We ran HSE on monoclinic Hf2 Ni1 P1 [P21/m] and found that its density of electronic states g(E) within roughly 0.2 eV on either side of the Fermi level is 0.365 states/eV per atom.
We ran MS0 on tetragonal Ga6 Ir4 Y1(001) [I-42m] (slab thickness = 9.2 Å) and found that its density of electronic states g(E) within roughly 0.2 eV on either side of the Fermi level is 0.533 states/eV per atom.
We ran HSE12 on orthorhombic Ge6 Mo1 Ti2 [C222] and found that its density of electronic states g(E) within roughly 0.2 eV on either side of the Fermi level is 0.223 states/eV per atom.
We ran r²SCAN on tetragonal In1 Ni1 Y2(110) [P4/mmm] (slab thickness = 7.2 Å) and found that its density of electronic states g(E) within roughly 0.2 eV on either side of the Fermi level is 0.839 states/eV per atom.
We ran HSE03 on tetragonal Cu4 Pd5(101) [I4/mmm] (slab thickness = 10.1 Å) and found that its density of electronic states g(E) within roughly 0.2 eV on either side of the Fermi level is 0.454 states/eV per atom.
When hexagonal Pt2 Si1 Sr1(11-20) [P6222] (slab thickness = 10.3 Å) is calculated with MS0, the density of electronic states g(E) within roughly 0.2 eV on either side of the Fermi level is 0.308 states/eV per atom.
When tetragonal Pt2 Sn1 Y2(100) [P4/mbm] (slab thickness = 3.8 Å) is calculated with r²SCAN+SOC (remark: doubtful), the density of electronic states g(E) within roughly 0.2 eV on either side of the Fermi level is 0.536 states/eV per atom.
When cubic Ir1 Mg1 Sc2 [Fm-3m] is calculated with GGA-PBEsol, the density of electronic states g(E) within roughly 0.2 eV on either side of the Fermi level is 0.804 states/eV per atom and the average Fermi velocity is 2.916 10⁵ m/s.
We ran r²SCAN+D3(BJ)-ATM on rhombohedral Al1 C1 Ti2(11-20) [R3m] (slab thickness = 7.6 Å) and found that its density of electronic states g(E) within roughly 0.2 eV on either side of the Fermi level is 0.725 states/eV per atom.
When trigonal Co2 Ni7(11-20) [P-31m] (slab thickness = 6.4 Å) is calculated with GGA-PBEsol, the density of electronic states g(E) within roughly 0.2 eV on either side of the Fermi level is 1.391 states/eV per atom, the spin polarisation near the Fermi level is -75.28 % and the maximum local spin moment is 1.819 Bohr magnetons.
When the (100) surface of Y2CuTe [Cmcm] (8.1 Å film) is calculated with WC, the density of electronic states g(E) within roughly 0.2 eV on either side of the Fermi level is 0.949 states/eV per atom.
When a (100) film of Ta6Nb (about 10 Å thick ({210} on the underlying cubic axes), with Hf for the outermost Ta) is calculated with mBEEF, the density of electronic states g(E) within roughly 0.2 eV on either side of the Fermi level is 1.354 states/eV per atom.
When cubic Pd1 Rh1 Y1 Zn1(110) [F-43m] (slab thickness = 11.4 Å) is calculated with r²SCAN+D3(BJ)-ATM, the density of electronic states g(E) within roughly 0.2 eV on either side of the Fermi level is 0.407 states/eV per atom.
We ran HSE on a film, in (100) orientation, of Al4 Mg1 Y1 (approximately 9 Å in thickness, {11-20}-oriented in the parent hexagonal frame, silver in place of the outermost magnesium) and found that its density of electronic states g(E) within roughly 0.2 eV on either side of the Fermi level is 0.398 states/eV per atom.
When the (001) surface of PdNi2P [Cmcm] (6.5 Å film) is calculated with GGA-PBEsol, the density of electronic states g(E) within roughly 0.2 eV on either side of the Fermi level is 0.587 states/eV per atom.
When a (010) film of PdZn5 (about 12 Å thick, with In for the outermost Zn) is calculated with GGA-PBEsol, the density of electronic states g(E) within roughly 0.2 eV on either side of the Fermi level is 0.285 states/eV per atom.
When orthorhombic Ca6 Sn1 Zn5(100) [Immm] (slab thickness = 7.7 Å) is calculated with r²SCAN+D3(BJ), the density of electronic states g(E) within roughly 0.2 eV on either side of the Fermi level is 0.702 states/eV per atom.
We ran GGA-PBEsol on the (100) surface of NiFe [P4/nmm] (6.1 Å film) and found that its density of electronic states g(E) within roughly 0.2 eV on either side of the Fermi level is 1.127 states/eV per atom, its spin polarisation near the Fermi level is -65.37 % and its maximum local spin moment is 2.803 Bohr magnetons.
We ran GGA-PBEsol on a film, in (10-10) orientation, of Al4 Fe3 Mn2 (≈14-Å-thick layer with the outermost Al substituted by In, indices in the ordered crystal's lattice basis) and found that its density of electronic states g(E) within roughly 0.2 eV on either side of the Fermi level is 0.898 states/eV per atom, its spin polarisation near the Fermi level is -26.35 % and its maximum local spin moment is 3.250 Bohr magnetons.
We ran r²SCAN+SOC on the (110) surface of W2PtPd3 [Pmm2] (6.8 Å film) and found that its density of electronic states g(E) within roughly 0.2 eV on either side of the Fermi level is 0.727 states/eV per atom.
When the (100) surface of LaIrRhSb2 [P4/nmm] (9.1 Å film) is calculated with r²SCAN, the density of electronic states g(E) within roughly 0.2 eV on either side of the Fermi level is 0.568 states/eV per atom.
We ran PBEsol+SOC on trigonal Cr1 Fe3 Sb4 [P-3m1] and found that its density of electronic states g(E) within roughly 0.2 eV on either side of the Fermi level is 0.842 states/eV per atom, its maximum local spin moment is 2.554 Bohr magnetons and its maximum absolute m_orb over all atomic sites is 0.047 Bohr magnetons.
We ran GGA-PBEsol on a film, in (11-20) orientation, of Ca1 Ni1 Si2 (≈8-Å-thick layer with the outermost Ca substituted by Sr, indices in the ordered crystal's lattice basis) and found that its density of electronic states g(E) within roughly 0.2 eV on either side of the Fermi level is 0.432 states/eV per atom.
We ran TASK on orthorhombic Ni1 P1 Sc1(001) [Pnma] (slab thickness = 10.5 Å) and found that its density of electronic states g(E) within roughly 0.2 eV on either side of the Fermi level is 0.506 states/eV per atom.